Relaxed structures from a DFT study of Ni on In's site at the In core of the 30° Shockley partial in InP (F-43m)

They can include metastable forms and reference structures, such as a clean host or a free molecule. Learned potentials proposed many of the starting structures, and made any amorphous part.

The defect in the dipole's cell (In287NiP288, net moment 1 μB), relaxed in r2SCAN:
576
Lattice="22.3452 -20.4671 0.9988 21.172 20.4671 -0.9253 0 0 16.707" pbc="T T T"
P 13.007 9.792 -0.406
P 27.514 9.777 -0.253
In 15.433 10.643 -0.279
In 29.911 10.639 -0.337
P 15.462 13.204 -0.261
P 17.896 6.39 -0.226
P 25.144 6.374 -0.191
In 20.315 7.232 -0.19
In 27.549 7.222 -0.246
P 20.283 9.787 -0.209
In 22.697 10.632 -0.202
P 22.696 13.188 -0.166
In 25.102 14.036 -0.199
In 17.878 14.079 -0.193
In 25.219 3.819 -0.125
P 17.936 16.64 -0.119
P 25.125 16.591 -0.117
In 20.363 17.488 -0.072
In 15.861 0.443 0.037
In 22.947 0.415 0.031
P 13.522 -0.48 0.141
In 27.998 -2.985 0.243
In 13.549 -3.036 0.295
P 30.537 -7.223 0.392
P 33.001 -3.723 0.373
In 11.178 -6.572 0.486
In 32.958 -6.305 0.482
P 11.227 -4.054 0.495
P 8.738 -7.286 0.622
In 6.343 -3.009 0.739
In 35.447 -2.805 0.79
P 6.384 -0.445 0.873
P 35.74 -0.258 0.996
In 4.048 0.468 0.99
P 42.865 -0.417 1.062
In 40.43 0.431 1.065
P 4.404 3.002 1.245
In 6.855 3.832 1.306
P 6.921 6.389 1.421
In 35.965 3.869 1.475
P 9.972 -0.639 1.633
P 35.977 6.426 1.557
In 9.359 7.208 1.616
P 11.892 2.921 1.718
P 33.547 3.123 1.7
In 31.154 7.28 1.708
P 31.135 9.827 1.734
In 11.796 10.68 1.662
In 14.302 3.828 1.845
P 14.245 6.385 1.764
P 28.767 6.387 1.834
P 16.652 9.794 1.819
In 26.312 10.627 1.843
In 28.828 3.828 1.902
P 21.527 6.379 1.906
In 16.669 7.235 1.85
In 23.939 7.225 1.899
P 23.904 9.781 1.884
In 19.07 10.65 1.872
P 19.08 13.21 1.9
P 26.304 13.183 1.876
In 21.497 14.057 1.926
P 31.318 -0.439 1.999
P 19.187 2.977 1.957
P 26.431 2.969 1.967
In 21.601 3.824 1.976
P 21.551 16.615 2.011
In 23.963 17.474 1.992
P 24.184 -0.441 2.119
In 12.242 0.409 2.144
In 19.354 0.428 2.14
In 26.584 0.415 2.089
In 21.918 -16.624 2.243
P 16.952 -0.426 2.188
In 33.624 0.624 2.211
P 19.516 -17.485 2.288
P 22.002 -14.064 2.335
In 24.416 -13.213 2.341
In 21.997 -6.392 2.341
P 21.931 -3.836 2.265
In 17.104 -2.98 2.301
In 24.345 -2.993 2.274
In 17.201 -13.19 2.397
P 24.445 -10.652 2.373
P 17.203 -10.635 2.429
In 19.611 -9.793 2.377
In 26.865 -9.808 2.417
P 19.585 -7.236 2.359
P 26.859 -7.247 2.386
In 14.754 -6.405 2.449
P 14.71 -3.847 2.41
P 29.241 -3.837 2.359
In 31.662 -2.949 2.39
In 29.282 -6.395 2.459
In 9.961 -3.106 2.478
P 31.729 -10.683 2.561
In 12.38 -9.825 2.569
P 12.359 -7.273 2.611
P 34.164 -7.212 2.596
In 7.533 -6.44 2.719
In 36.591 -6.362 2.803
P 7.557 -3.887 2.777
In 7.816 0.428 2.803
P 36.645 -3.799 2.872
In 39.097 -2.99 2.996
P 2.933 -0.431 3.086
In 0.529 0.436 3.123
P 39.362 -0.448 3.209
In 36.971 0.387 3.208
P 8.133 2.928 3.378
P 37.101 2.963 3.562
In 10.59 3.726 3.745
P 10.584 6.31 3.727
In 34.784 7.258 3.661
In 32.391 3.977 3.805
P 32.354 6.506 3.8
In 13 7.218 3.833
P 13.005 9.791 3.77
In 29.931 10.649 3.837
In 27.562 7.235 3.926
P 27.527 9.791 3.923
In 15.427 10.653 3.892
P 15.447 13.218 3.906
P 15.527 2.971 3.971
P 30.044 2.971 3.975
In 17.954 3.821 4.029
In 25.226 3.822 4.05
P 17.888 6.378 3.951
P 25.157 6.379 3.985
In 20.307 7.231 3.986
P 20.282 9.79 3.962
In 22.698 10.64 3.973
P 22.708 13.2 4.005
In 17.875 14.053 3.997
In 25.118 14.055 3.975
In 30.156 0.396 4.124
P 22.823 2.972 4.072
P 17.935 16.608 4.093
P 25.181 16.618 4.053
In 20.355 17.471 4.115
P 20.594 -0.434 4.215
P 27.763 -0.449 4.207
In 15.662 0.426 4.238
In 22.991 0.42 4.204
P 23.119 -17.476 4.329
In 25.539 -16.616 4.337
In 20.724 -2.987 4.349
In 18.315 -16.629 4.384
P 25.625 -14.058 4.433
In 20.796 -13.208 4.429
P 23.211 -7.241 4.437
P 18.321 -3.838 4.382
P 25.571 -3.844 4.381
In 27.992 -2.995 4.422
P 13.222 -0.436 4.37
P 18.39 -14.063 4.472
In 28.05 -13.211 4.501
P 20.814 -10.647 4.463
P 28.091 -10.648 4.517
In 16.004 -9.799 4.528
In 23.228 -9.8 4.457
P 15.977 -7.247 4.521
In 18.38 -6.394 4.451
In 25.631 -6.401 4.463
P 32.995 -3.729 4.54
In 13.475 -2.988 4.477
P 13.606 -10.663 4.624
In 30.519 -9.797 4.629
P 30.535 -7.223 4.567
In 11.116 -6.364 4.673
In 32.955 -6.311 4.656
P 11.057 -3.772 4.689
P 8.734 -7.263 4.799
In 6.426 -3 4.905
In 35.466 -2.959 4.991
P 6.717 -0.438 4.993
In 4.265 0.427 5.124
In 33.627 0.633 5.069
P 42.868 -0.438 5.28
In 40.479 0.437 5.344
P 35.882 -0.46 5.406
P 4.437 2.981 5.409
In 6.876 3.813 5.462
P 6.93 6.377 5.584
In 35.963 3.889 5.665
P 35.983 6.438 5.742
In 9.361 7.205 5.785
In 11.794 10.676 5.838
P 11.839 2.886 5.925
P 33.58 3.074 5.855
P 14.229 6.361 5.944
In 31.154 7.281 5.912
P 31.135 9.827 5.919
In 14.272 3.797 6.033
In 28.829 3.829 6.044
P 28.766 6.388 6.011
In 16.655 7.224 6.023
P 16.645 9.785 5.988
In 26.309 10.623 6.017
P 19.193 2.978 6.129
P 26.433 2.968 6.144
In 21.605 3.826 6.148
P 21.527 6.381 6.079
In 23.939 7.225 6.07
P 23.9 9.781 6.058
In 19.068 10.633 6.05
P 19.088 13.191 6.08
P 26.294 13.178 6.056
In 21.503 14.049 6.101
P 31.513 -0.377 6.198
P 21.564 16.607 6.184
In 23.974 17.479 6.154
P 16.972 -0.435 6.284
P 24.181 -0.44 6.315
In 19.368 0.427 6.273
In 26.58 0.415 6.292
In 21.917 -16.616 6.424
P 19.508 -17.475 6.47
P 22 -14.057 6.512
In 24.413 -13.2 6.519
P 24.447 -10.641 6.549
P 19.585 -7.235 6.544
In 21.997 -6.392 6.522
P 14.71 -3.858 6.536
P 21.932 -3.835 6.452
P 29.267 -3.817 6.532
In 17.103 -2.988 6.457
In 24.346 -2.993 6.456
In 17.212 -13.19 6.573
P 17.206 -10.635 6.613
In 19.614 -9.792 6.558
In 26.869 -9.798 6.597
P 26.869 -7.236 6.563
In 14.759 -6.413 6.607
In 29.294 -6.381 6.635
In 31.689 -2.91 6.565
In 12.098 0.401 6.564
P 31.728 -10.687 6.735
In 12.381 -9.832 6.705
P 12.362 -7.282 6.7
P 34.16 -7.217 6.774
In 7.525 -6.454 6.906
In 9.923 -3.106 6.918
In 36.596 -6.399 7.004
P 7.522 -3.906 6.997
P 36.646 -3.84 7.102
In 39.086 -2.989 7.192
P 2.993 -0.426 7.187
In 7.667 0.443 7.229
In 0.596 0.438 7.27
P 39.317 -0.439 7.446
In 36.929 0.454 7.555
P 8.084 2.962 7.58
P 9.923 -0.63 7.74
P 37.099 3.006 7.761
In 34.774 7.273 7.844
In 10.555 3.743 7.941
P 10.573 6.321 7.907
P 13.004 9.789 7.946
In 32.391 3.869 7.957
P 32.371 6.428 7.973
In 12.994 7.217 8.01
In 29.912 10.636 8.016
P 15.555 2.976 8.143
P 30.018 2.996 8.15
P 17.893 6.391 8.124
In 27.552 7.22 8.103
P 20.28 9.789 8.145
P 27.514 9.775 8.099
In 15.433 10.634 8.073
P 15.463 13.195 8.094
P 22.816 2.969 8.249
In 17.968 3.84 8.198
In 25.223 3.82 8.225
P 25.146 6.375 8.162
In 20.312 7.233 8.162
In 22.694 10.633 8.15
P 22.692 13.19 8.188
In 17.887 14.045 8.175
In 25.099 14.038 8.155
P 25.122 16.593 8.238
In 30.243 0.455 8.251
P 17.959 16.602 8.265
In 20.381 17.472 8.292
P 20.547 -0.43 8.397
P 27.84 -0.433 8.373
In 15.858 0.442 8.389
In 22.954 0.416 8.383
P 23.132 -17.473 8.499
In 25.554 -16.616 8.498
In 20.706 -2.983 8.526
P 13.519 -0.481 8.493
In 18.332 -16.619 8.58
P 25.63 -14.058 8.6
In 20.802 -13.206 8.61
P 20.821 -10.646 8.641
In 23.234 -9.797 8.637
P 23.22 -7.238 8.614
In 18.365 -6.389 8.63
In 25.638 -6.394 8.639
P 18.298 -3.831 8.561
P 25.586 -3.835 8.556
In 13.547 -3.037 8.648
In 28.008 -2.984 8.592
P 18.395 -14.058 8.654
In 28.058 -13.224 8.668
P 28.091 -10.657 8.692
In 15.989 -9.797 8.707
P 15.957 -7.239 8.702
P 30.53 -7.229 8.745
P 32.972 -3.741 8.726
P 13.579 -10.636 8.804
In 30.517 -9.804 8.805
In 11.178 -6.574 8.841
In 32.95 -6.325 8.837
P 11.225 -4.057 8.849
P 8.738 -7.288 8.974
In 6.34 -3.008 9.092
In 35.422 -2.961 9.188
P 6.38 -0.444 9.23
In 4.042 0.467 9.352
P 42.951 -0.437 9.45
In 40.557 0.429 9.518
P 35.698 -0.429 9.638
P 4.4 3.002 9.601
In 6.852 3.83 9.659
P 6.919 6.387 9.775
In 35.968 3.886 9.89
P 35.98 6.434 9.919
P 9.969 -0.64 9.984
In 9.357 7.203 9.971
In 11.794 10.669 10.017
P 11.89 2.92 10.071
P 33.555 3.12 10.086
P 14.243 6.383 10.117
In 31.157 7.274 10.061
P 31.136 9.821 10.087
In 14.301 3.826 10.198
P 28.768 6.388 10.188
In 16.668 7.231 10.203
In 23.936 7.226 10.249
P 16.652 9.788 10.173
P 23.902 9.782 10.236
In 19.07 10.642 10.233
In 26.31 10.627 10.193
P 26.303 13.183 10.227
P 19.184 2.977 10.308
P 26.433 2.969 10.319
In 21.598 3.825 10.325
In 28.828 3.831 10.25
P 21.524 6.38 10.258
P 19.084 13.2 10.272
In 21.499 14.051 10.287
P 31.339 -0.443 10.425
In 26.597 0.416 10.439
P 21.554 16.608 10.382
In 23.965 17.471 10.354
P 16.949 -0.427 10.539
P 24.194 -0.439 10.47
In 12.239 0.408 10.496
In 19.351 0.428 10.489
In 21.934 -16.621 10.605
P 21.934 -3.835 10.618
In 24.348 -2.992 10.627
In 33.605 0.644 10.598
P 19.526 -17.48 10.653
P 22.005 -14.061 10.691
In 24.42 -13.211 10.696
P 24.446 -10.65 10.727
In 19.613 -9.793 10.731
P 19.586 -7.236 10.713
P 26.861 -7.245 10.74
In 21.998 -6.391 10.694
P 29.244 -3.834 10.715
In 17.103 -2.981 10.653
In 17.212 -13.195 10.756
P 17.205 -10.639 10.783
In 26.867 -9.806 10.772
In 14.753 -6.407 10.803
In 29.284 -6.396 10.815
P 14.709 -3.849 10.762
In 9.96 -3.105 10.83
In 31.673 -2.974 10.774
P 31.726 -10.688 10.915
In 12.382 -9.832 10.928
P 12.359 -7.279 10.966
P 34.162 -7.223 10.952
In 7.532 -6.439 11.07
P 7.556 -3.887 11.129
In 36.598 -6.404 11.176
In 7.816 0.428 11.158
P 36.657 -3.847 11.263
In 39.105 -3.012 11.364
P 2.946 -0.435 11.46
In 0.548 0.435 11.529
P 39.377 -0.467 11.593
P 8.132 2.927 11.731
In 37.002 0.375 11.756
P 37.111 2.954 11.949
In 34.795 7.242 12.04
In 10.59 3.724 12.099
P 10.583 6.308 12.082
P 13.005 9.786 12.126
In 32.375 3.985 12.181
P 32.355 6.507 12.158
In 13 7.213 12.188
In 29.928 10.652 12.186
P 15.526 2.971 12.324
P 30.032 2.983 12.337
P 17.887 6.377 12.305
P 25.152 6.38 12.335
In 20.307 7.227 12.341
In 27.556 7.238 12.276
P 20.284 9.785 12.322
P 27.524 9.793 12.273
In 15.431 10.638 12.252
In 22.698 10.637 12.328
P 15.454 13.198 12.276
In 25.12 14.052 12.33
P 22.817 2.972 12.421
In 17.954 3.82 12.382
In 25.219 3.825 12.398
P 22.711 13.196 12.363
In 17.872 14.062 12.364
P 25.185 16.614 12.411
In 22.983 0.42 12.547
In 30.135 0.419 12.514
P 17.922 16.618 12.477
In 20.344 17.472 12.478
P 20.588 -0.436 12.563
P 27.757 -0.449 12.568
In 15.661 0.426 12.59
P 23.119 -17.475 12.696
In 25.541 -16.616 12.697
P 18.32 -3.84 12.735
P 25.571 -3.843 12.735
In 20.722 -2.989 12.701
P 13.221 -0.436 12.722
In 18.333 -16.636 12.766
P 18.391 -14.069 12.833
P 25.624 -14.058 12.79
In 20.797 -13.21 12.787
P 20.814 -10.649 12.818
In 23.228 -9.8 12.812
P 23.211 -7.241 12.791
In 18.379 -6.396 12.804
In 25.631 -6.401 12.818
In 13.475 -2.988 12.829
In 27.993 -2.997 12.78
In 28.049 -13.213 12.855
P 28.089 -10.65 12.872
In 16.003 -9.803 12.883
P 15.976 -7.25 12.874
P 30.532 -7.227 12.923
P 32.989 -3.744 12.911
P 13.608 -10.676 12.984
In 30.517 -9.8 12.984
In 11.115 -6.364 13.025
In 32.955 -6.328 13.016
P 11.057 -3.771 13.041
P 8.733 -7.261 13.149
In 6.429 -3.001 13.26
In 35.449 -2.948 13.349
P 6.727 -0.44 13.351
In 4.278 0.426 13.49
P 42.823 -0.434 13.659
In 33.655 0.636 13.723
In 40.411 0.423 13.781
P 4.441 2.98 13.766
In 6.879 3.814 13.817
P 35.903 -0.473 13.947
P 6.931 6.377 13.938
In 36.02 3.829 14.12
P 35.992 6.397 14.114
In 9.361 7.204 14.14
P 33.583 3.113 14.227
In 11.793 10.672 14.194
P 11.841 2.886 14.279
P 14.23 6.361 14.299
In 31.144 7.294 14.264
P 16.648 9.781 14.349
P 31.131 9.837 14.268
In 14.273 3.796 14.388
In 28.808 3.841 14.408
P 21.527 6.378 14.434
P 28.757 6.397 14.362
In 16.657 7.22 14.38
In 23.939 7.223 14.424
P 23.902 9.778 14.413
In 19.069 10.635 14.407
In 26.31 10.622 14.371
P 19.09 13.193 14.439
P 26.297 13.176 14.411
P 19.192 2.976 14.483
P 26.418 2.97 14.493
In 21.604 3.823 14.502
In 21.504 14.051 14.456
P 21.564 16.608 14.541
In 23.974 17.477 14.508
P 16.971 -0.436 14.636
P 31.472 -0.395 14.575
In 19.367 0.426 14.625
In 26.547 0.417 14.639
P 24.157 -0.445 14.661
In 21.907 -16.619 14.792
P 21.928 -3.839 14.804
In 17.102 -2.988 14.81
In 24.341 -2.996 14.809
P 19.502 -17.483 14.854
P 21.997 -14.06 14.87
In 17.207 -13.194 14.936
In 24.41 -13.202 14.875
P 24.445 -10.643 14.903
In 19.611 -9.795 14.913
P 19.582 -7.238 14.898
P 26.867 -7.237 14.917
In 21.994 -6.395 14.876
P 14.71 -3.857 14.889
P 29.261 -3.817 14.89
In 31.689 -2.934 14.947
In 12.102 0.402 14.919
P 17.203 -10.638 14.967
In 26.868 -9.799 14.952
In 14.759 -6.413 14.96
In 29.292 -6.383 14.993
P 31.727 -10.688 15.089
In 12.38 -9.83 15.058
P 12.361 -7.28 15.052
P 34.159 -7.223 15.132
In 7.527 -6.454 15.259
In 9.925 -3.105 15.271
In 36.59 -6.394 15.357
P 7.526 -3.907 15.35
P 36.628 -3.846 15.452
In 39.027 -2.896 15.539
P 2.986 -0.427 15.542
In 0.585 0.433 15.628
In 7.675 0.444 15.584
P 38.97 -0.329 15.77
Ni 36.84 0.532 15.781
P 8.088 2.964 15.934
P 9.929 -0.63 16.096
P 37.113 2.792 16.165
In 34.774 7.273 16.197
In 10.559 3.745 16.295
In 32.368 3.895 16.333
P 10.575 6.323 16.261
P 32.361 6.45 16.318
In 12.997 7.22 16.365
P 15.557 2.976 16.498
P 30 2.999 16.496
In 30.179 0.453 16.613
P 22.813 2.968 16.603
In 17.971 3.838 16.554
P 27.788 -0.438 16.712
P 20.541 -0.431 16.751
P 23.136 -17.477 16.856
In 18.263 -16.635 16.948
In 25.555 -16.615 16.853
P 18.297 -3.832 16.914
P 25.578 -3.84 16.91
In 20.704 -2.984 16.879
P 18.384 -14.069 17.011
P 25.631 -14.057 16.954
In 20.79 -13.214 16.966
In 28.059 -13.222 17.022
P 20.816 -10.652 16.995
P 28.094 -10.655 17.045
In 23.229 -9.801 16.991
P 23.215 -7.242 16.967
In 18.364 -6.39 16.983
In 25.634 -6.398 16.993
In 15.987 -9.795 17.06
P 15.956 -7.237 17.055
P 13.578 -10.635 17.154
In 30.52 -9.798 17.158
